| Formula | Case | Theory | Remark | Result |
|---|---|---|---|---|
| decomposition of surface-bound CNH2 to surface-bound CNH and hydrogen adatom on Ru(10-15) | - | RPBE//rev-vdW-DF2 | not checked against measurements | ΔE_rxn (species adsorbed separately) -0.65 eV |
| O* + NH* → N* + OH* on Mo(110) | - | rev-vdW-DF2 | not checked against measurements | ΔE_rxn (species adsorbed separately) 0.92 eV |
| reaction SiHOH* → OH* + SiH* on Mo/Si-terminated tetragonal MoSi2(110) | - | optB88-vdW//rev-vdW-DF2 | not checked against measurements | ΔE_rxn (species adsorbed separately) 0.14 eV |
| W(110) (clean surface) | reaction MoF6 → MoF5* + F* at a full inhibitor layer of acetylacetone (enol) (bound by Hacac → C5H7O2* + ½ H2; 2.7 per nm²), 1.48 nm² cell | rev-vdW-DF2//r2SCAN+rVV10 | not checked against measurements; the inhibitors move aside, over an unknown barrier | reaction energy from the separated reactants to the adsorbed products -1.77 eV |
| the reaction CHNH* → CNH* + H* on Ni/Si-terminated NiSi(111) | - | RPBE//rev-vdW-DF2 | not checked against measurements | ΔE_rxn (species adsorbed separately) 0.36 eV |
| bare TiSi2(001) in the C54 phase | reaction [C4H9S]* + Ru(tmm)(CO)3 → [C4H9S]Ru(tmm)(CO)2* + CO (Ru(tmm)(CO)3 = tricarbonyl(trimethylenemethane)ruthenium) at a full inhibitor layer of butanethiol (bound by BuSH → C4H9S* + H*; 5.1 per nm²), less one molecule per cell,, 1.57 nm² cell | optB88-vdW//r2SCAN+rVV10 | not checked against measurements; other bonds change too; the slab has a lower form | reaction energy from the separated reactants to the adsorbed products 0.92 eV; ΔE, separated reactants → separated products 0.75 eV |
| reaction Rh(EtCp)(CO)2* + O* → Rh(cyclo[C(CHCH3)CHCHCHCH])(CO)2* + OH* on Rh(111) | - | RPBE//rev-vdW-DF2 | this method puts whole depositions too far uphill; a ligand is bound by another atom than usual | ΔE_rxn (species adsorbed separately) 0.37 eV |
| the reaction cyclo[CH(CH2CH3)CH2CH2CH2CH2]* → cyclo[C(CH2CH3)CH2CH2CH2CH2]* + H* on Ir(111) | - | optB88-vdW//rev-vdW-DF2 | not checked against measurements | ΔE_rxn (species adsorbed separately) 0.21 eV |
| amorphous Al2O3 with 7.2 OH/nm² | reaction MoCl5 → MoCl4* + Cl* at a full inhibitor layer of (dimethylamino)dimethyl(octyl)silane (bound by SiMe2(nOct)(NMe2) + H* → SiC10H23* + C2H7N; 2.7 per nm²), less one molecule per cell,, 1.11 nm² cell | optB88-vdW//r2SCAN+rVV10 | not checked against measurements; energies may be too low, as the slab itself rearranged; in the adsorbed product the ligand only bridges to the surface; one patch of a glass that a learned potential made; the slab has a lower form | reaction energy from the separated reactants to the adsorbed products -1.01 eV |
| β-phase Si3N4(0001) with surface densities of 6.0 nm⁻² for fluorine and 6.0 nm⁻² for NH | etch step (*N)SiF3 + *Si-F → *N-*Si + SiF4(g), where the two that stay were already bonded before the step (SiF4 leaving, with a neighbour's F; once the site has reacted with 2 HF), 1.50 nm² cell | ωB97M-V//r2SCAN+rVV10 | not checked against measurements; the product is barely a minimum | ΔE to the adsorbed final state, prior to desorption 2.77 eV |
| adsorbed Si3H8 + adsorbed I → adsorbed SiH3SiH2SiH2 + adsorbed HI on Si-terminated NbSi2(10-12) | - | RPBE//rev-vdW-DF2 | not checked against measurements | ΔE_rxn (species adsorbed separately) 0.84 eV |
| TaF5* → TaF4* + F* on the Si-terminated TaSi2(10-12) surface | - | optB88-vdW//rev-vdW-DF2 | this method puts whole depositions too far uphill | ΔE_rxn (species adsorbed separately) -0.33 eV |